When Zn substituting for Hf (10-fold site) in Hf3Te2 in I4/mmm (1 in 15) is calculated with BEEF-vdW, the electronic DOS in a window of about ±0.4 eV centered on the Fermi energy is 0.560 states/eV per atom.
When a neutral tantalum interstitial in monoclinic tantalum niobium molybdenum germanide TaNb2MoGe8 in Pm (24-atom cell) is calculated with DFT (r2SCAN), the electronic DOS in a window of about ±0.4 eV centered on the Fermi energy is 0.223 states/eV per atom.